LDA on r²SCAN geometries predicts that slip by 1/6[11-2] on (111) in BeTe (space group No. 216) (in the glide set) (remark: not checked against measurements) has an unstable stacking fault energy γ<sub>usf</sub> with relaxation only normal to the slip plane of 962 mJ/m² and a GSFE at full slip (normal relaxation only) of 17.0 mJ/m².
LAK on r²SCAN geometries predicts that a Zn atom (bonded to 3 O at 1.86 to 2.01 Å) in amorphous In-Ga-Zn oxide (In:Ga:Zn = 1:3:6) (defect-free, quenched sample 1) (remark: such values missed their lab check; a learned potential made the glass) has a C_Q(⁶⁷Zn) of 46.0 MHz.
HSE06 predicts that nitrogen interstitial in an amorphous Al<sub>2</sub>O<sub>3</sub> capacitor stack with Ru(0001) electrodes (1.1 Å from the electrode's outer plane at interface 1, 10.5×10¹³ per cm²) (remark: one site in one model; run without spin; only its sign was checked against measurements) has a change in electron barrier height, ΔΦ<sub>B</sub>,n (positive = higher EWF) of -0.02 eV.
TASK gives near-interfacial H_i defect in an a-HfO<sub>2</sub>/a-InGaZnO<sub>4</sub> stack (6.8 Å into the amorphous InGaZnO4 from interface 1, bonded to 1 O at charge +1, bonded to 1 O at charge -1) (remark: one site in one model; one charge is only metastable; the glass itself may hold the carrier; the H stays a proton, with its electrons on the stack's own atoms; the same calculation in HSE06 missed its lab check) a +1/-1 trap level above the valence band edge of amorphous InGaZnO<sub>4</sub> of 2.86 eV.